compound, space group, system, functional, remark, result
In4Sb2Te9, "C2/m, no. 12", -, DFT-LDA, doubtful: it includes the strain energy of another functional's geometry, "E_mix (ref. Sb2Te3 and In2Te3, both P-3m1) -16.31 meV atom⁻¹"
magnesium scandium manganese oxide MgSc2MnO6, "R-3, no. 148", "(11-20) facet, slab thickness = 7.9 Å", HSE, -, largest local magnetic moment (spin contribution) 2.736 μB